First-principles data

At the PBEsol ΔSCF on r²SCAN+rVV10 geometries level, an O atom (in C3NiO3; bonded to C; one of 3 alike) of the adsorbed product of the step Ni(CO)4 → Ni(CO)3* + CO on hydroxylated α-Al2O3(0001) (15.3 bridging OH/nm²) (coverage = 0.73/nm2) (remark: not checked against measurements; the product may have lower forms; less sure, as electrons probably drifted into a level that the hole pulls down) shows a core-level O 1s binding-energy shift (relative to O bonded to C in gaseous Ni(CO)4) of -2.17 eV. At the GGA-PBEsol level, the Zn-doped Σ7 (321)[-111] symmetric tilt grain boundary of fcc Rh (solute coverage 1.23 atoms/nm²) (remark: the same calculation in r2SCAN missed its lab check) shows a segregation energy from its most stable site in bulk Rh (negative if bound) (most stable site) of -0.22 eV. According to HSE, interstitial Mg in diamond cubic Si (space group Fd-3m) (charge +1, spin 1/2, about Td symmetry, nucleus: Si with 4 Si at 2.36 to 2.43 Å and 1 Mg at 2.78 Å, 2.78 Å from the atom with the most spin, mean of 6 alike) (remark: probably depends on the cell's size; sensitive to the k-mesh) has a net spin on the atom (in its Voronoi cell) of 0.009 electrons, a net s spin on the atom (in its PAW sphere) of 0.002 electrons, a net p spin on the atom (in its PAW sphere) of -0.001 electrons and a net d spin on the atom (in its PAW sphere) of 0.002 electrons. According to transition-state theory with Eckart tunneling on PBE0-D3(BJ)//ωB97X-D3(BJ), the gas-phase reaction Mo(cyclo[CH2CHCHCHCHCHCH])(CO)2 + Si(OH)(CH3)(OSiH3)2 → MoH(cyclo[CH2CHCHCHCHCHCH])(OSi(CH3)(OSiH3)2)(CO)2 (second reactant: a molecular model of a silanol beside a methyl; surface modeled: a low-k organosilicate) (remark: not checked against measurements) has a log10 of the rate constant in cm³ molecule⁻¹ s⁻¹ (100 °C, high-pressure limit) of -15.8, a log10 of the rate constant in cm³ molecule⁻¹ s⁻¹ (200 °C, high-pressure limit) of -16.0, a log10 of the rate constant in cm³ molecule⁻¹ s⁻¹ (300 °C, high-pressure limit) of -16.2 and a log10 of the rate constant in cm³ molecule⁻¹ s⁻¹ (400 °C, high-pressure limit) of -16.3. According to HSE, polar orthorhombic (Pca21) Hf0.5Zr0.5O2 with La on 6.25% of the cation sites, Gd on 6.25% of the cation sites and compensating vacancies on 3.12% of the O sites (stress-free, one quasi-random Hf14Zr14La2Gd2O62 cell) (remark: not checked against measurements) has a Hill bulk modulus of 190 GPa and a Hill shear modulus of 87 GPa. At the LAK on r²SCAN geometries level, an O atom (bonded to 3 Ga and 1 Zn; 2.68 Å from the defect) at interstitial H (charge -1; as H on metal; nearest metals Ga at 1.6 Å, Ga at 1.7 Å, Ga at 2.8 Å, Ga at 3.0 Å and Ga at 3.1 Å) in a-Ga-Zn-O (cation ratio Ga:Zn = 5:1) (remark: such values missed their lab check; a learned potential made the glass; usually not the lowest form at this charge) shows a quadrupole coupling C_Q of ¹⁷O of -2.23 MHz. At the ωB97M-V//r²SCAN+rVV10 level, the reaction Ga(py)* + 3 F* → Ga vacancy + GaF3(py)(g) (py = pyridine) at a top Ga atom (originally bonded to 5 F) on GaF3(01-12) at its fivefold site (2.01 nm² cell) (remark: not checked against measurements) shows a desorption energy of the etch product of 5.00 eV. At the optB88-vdW//rev-vdW-DF2 level, the surface reaction SiHBr3(a) → SiBr3(a) + H(a) on the Si termination of HfSi(210) (unit cell axes b < c < a) (remark: the same calculation in rev-vdW-DF2 missed its lab check; it probably has a faster way to split) shows an activation barrier from the adsorbed reactant of 0.00 eV and an energy of the transition state relative to the gas-phase reactant of -2.04 eV. At the r²SCAN on HSE06 geometries level, gallium-site tantalum (TaGa) in zinc-blende gallium arsenide (space group F-43m, no. 216) (charge +1, spin 1/2, about D2d symmetry, nucleus: As with 4 Ga at 2.45 to 2.46 Å, 4.7 Å from the atom with the most spin, mean of 8 alike) (remark: the isotropic part lacks core polarization; in a test radical the isotropic part was over 25% off the all-electron value) shows an isotropic ⁷⁵As hyperfine coupling a of 1.88 MHz and an axial ⁷⁵As hyperfine coupling b (A∥ = a + 2b) of 0.70 MHz. According to GGA-PBEsol, the band of the O-H stretch of weakly hydrogen-bonded OH bonded to Hf (one mode per cell) at the reacting site before the step O-Hf(C5H5)(OH)2* + H2O → O-Hf(OH)3* + CpH (earlier: HfCp(NMe2)3 binds at O-H and loses NMe2 as HNMe2, then H2O replaces the grafted group's NMe2 with OH, releasing HNMe2 (twice)) on hydroxylated α-cristobalite SiO2(101) (single silanols, 4.9 OH/nm²) (1.6 nm² surface cell) has a mean length of the stretching bonds of 0.984 Å. At the r²SCAN+rVV10//rev-vdW-DF2 level, the reaction Si2H6* → SiH3SiH2* + H* on Ni/Si-terminated NiSi(111) precovered with 1.3 iPr-amd per nm² (1.54 nm² cell, iPr-amd: N,N'-diisopropylacetamidinate) (remark: the same calculation in rev-vdW-DF2 missed its lab check on clean surfaces' barriers; an adsorbed state may be short-lived; the layer rearranges into a higher form than its reference, and a lower one may exist; the barrier may be far too high, as the top wasn't joined to the reactant; no saddle, as the path falls straight to the products) shows an energy of the proposed path's top above the adsorbed reactant of 0.00 eV. At the PBE0-D3(BJ)/SMD//B3LYP-D4 level, the aqueous oxidation of the Ge-Si bond of Ge(SiH3)2(OH)-SiH3 (a cluster model of SiGe) by ClO⁻ (3 further explicit waters, etchant at 1 mol/L, multistep oxidation) (remark: this method missed its lab check; only the oxidant's O transfer was searched, and its Cl transfer may be much faster; ωB97M-V's barriers for Ge and SiGe are far above those from measured etch rates) shows a Gibbs energy barrier at 25 °C (largest rise from the reactants or any minimum reached first) of 39.1 kJ/mol and a log10 of the Eyring rate per bond in s⁻¹ (25 °C, 1 mol/L of etchant) of 5.9.